DFT results

Q: What does PBEsol give for monoclinic ZrO2, space group P21/c, with Ce substituted on 6.25% of the cation sublattice (ε_xx = ε_yy = 0% referred to the polar phase's (001) plane, this phase's own lowest-energy orientation, one SQS realization, Zr30Ce2O64) (remark: not checked against measurements)?
A: The shortest pseudocubic lattice parameter is 5.077 Å, the intermediate edge length of the pseudocubic cell is 5.274 Å and the maximum pseudocubic lattice parameter is 5.308 Å.

Q: What does PBEsol give for Fe-doped antipolar orthorhombic Pbca HfO2 with 12.5% Fe on the cation sites and 3.12% charge-compensating O vacancies on the O sites (no applied stress, one SQS realization with cell contents Hf28Fe4O62) (remark: not checked against measurements; an electronic state is unsure)?
A: The shortest pseudocubic lattice parameter is 4.982 Å, the intermediate edge length of the pseudocubic cell is 5.018 Å and the maximum pseudocubic lattice parameter is 5.210 Å.